DFT-r2SCAN gives Au₂Zn (Cmcm) a ρλ figure of merit along the worst transport axis of 13.5 ×10⁻¹⁶ Ω m².
DFT-r2SCAN predicts that Ag₂Au₆Ga (Immm) has a ρλ figure of merit along the worst transport axis of 19.5 ×10⁻¹⁶ Ω m².
DFT-r2SCAN predicts that Ba3Au3In8 (C2/m) has a ρλ figure of merit along the worst transport axis of 40.5 ×10⁻¹⁶ Ω m².
DFT-r2SCAN predicts that MgCu₆Si₂ (P4/mmm) has a ρλ figure of merit along the worst transport axis of 15.3 ×10⁻¹⁶ Ω m².
DFT-r2SCAN gives Ti₃NiPt₂Ga₂Al (Amm2) a ρλ figure of merit along the worst transport axis of 403 ×10⁻¹⁶ Ω m².
DFT-r2SCAN predicts that Sr₃PdGa₃Ge₂ (P-62m) has a ρλ figure of merit along the worst transport axis of 27.0 ×10⁻¹⁶ Ω m².
DFT-r2SCAN predicts that Sc₄Cr₂Si₃C₃ (C2/c) has a ρλ figure of merit along the worst transport axis of 77.3 ×10⁻¹⁶ Ω m².
DFT-r2SCAN gives Ba₂IrPdGa₆ (R-3m) a ρλ figure of merit along the worst transport axis of 28.6 ×10⁻¹⁶ Ω m².